Within PET-MAD-S 1.6 (machine-learned potential), Cd₂Cs₂Po₂S (C2/m) is found to have a volume of 39.2 Å³/atom. Within MACE-MPA-0 (machine-learned potential), Ge₃SSnTe₃ (Pm) (remark: without LO-TO splitting) is found to have a highest zone-center phonon of 205 cm-1. Within AM05, Mg8Ir2MnCu (P422) (remark: not the ground state; doubtful: it includes the strain energy of another functional's geometry) is found to have an energy of mixing from Mg4IrCu and Mg4IrMn in the I422 structure of 0.705 meV/atom. Within PBEsol, MoTa₂W₃ (P4/mmm) is found to have a resistivity times mean free path, ρλ (in the basal plane) of 8.520 10⁻¹⁶ Ω m², a resistivity times mean free path, ρλ (along c) of 9.496 10⁻¹⁶ Ω m², a Poisson's ratio (Hill average) of 0.310, a longitudinal speed of sound in a polycrystal of 5.047 km/s, a transverse speed of sound in a polycrystal of 2.647 km/s and an elastic Debye temperature of 348.5 K. Within PBEsol, AlBaInO₄ (P6₃) is found to have a highest zone-centre vibration of the computed cell of 910.1 cm⁻¹. Within r²SCAN, In₃P₂Sb (Cm) is found to have a lowest optical phonon at the zone centre (negative if imaginary) of 36.60 cm⁻¹. Within HISS, AgCa₂GaRh (Imm2) (with the lattice vectors of Ca₂RhCuGa) is found to have a density of states within about 0.2 eV of the Fermi level of 0.330 states/eV per atom. Within HISS+SOC, B₄Nb (P6₃/mmc) (remark: without LO-TO splitting) is found to have a highest zone-center phonon of 976 cm-1. Within HSEsol+SOC, BaCaO₅Sr₃ (Cm) is found to have a computed band gap of 3.89 eV. Within PBEsol, C₄NbSi₃ (R3m) is found to have a lowest optical phonon at the zone centre (negative if imaginary) of 40.71 cm⁻¹. rubidium hexafluorotantalate(V) (Fm-3m) (+1% [111] uniaxial strain) was studied in PBEsol, where its static dielectric constant equals 3.6. Within AM05, Al₄Cr (Im-3m) is found to have a volume of 17.9 Å³/atom. Within SevenNet-l3i5 (machine-learned potential), Al₂In₂P₃Sb (Cm) is found to have a volume of 25.7 Å³/atom. Ag₂AuHf (I4/mmm) was studied in r²SCAN, where its lowest optical phonon at the zone centre (negative if imaginary) equals 98.45 cm⁻¹. Within r²SCAN+D3(BJ), PtS₆VZr (P3m1) (remark: without LO-TO splitting) is found to have a highest zone-center phonon of 374 cm-1. Within PET-OMat-S (machine-learned potential), SrRhZn (Imma) is found to have a volume of 20.4 Å³/atom.